First-principles data

formula & symmetry & case & functional & remark & result \\
\hline
MgPb3SnS5 & R3m & -1.2% strain applied along the [0001] axis & GGA-PBEsol & without LO-TO splitting & highest-frequency Γ mode without LO–TO splitting 274 1/cm \\
TiMoPtAl & Pmmm & - & vdW-DF3-opt1 & doubtful: it includes the strain energy of another functional's geometry & heat of formation -0.65 eV per atom \\
Al4PAs2Sb & P-42m & +2.4% strain applied along the [110] axis & PET-OMat-S (machine-learned potential) & - & average lattice thermal conductivity at 300 K 31.35 W/(m·K); lattice thermal conductivity perpendicular to the c axis at 300 K 31.21 W/(m·K); κ_L,c(300 K) 31.63 W/(m·K); isotropic average of the lattice thermal conductivity tensor at 300 K in the absence of isotopic disorder 31.91 W/(m·K) \\
DyCoSi & P4/nmm & - & r²SCAN & - & magnetic moment per atom 1.60 μB/atom \\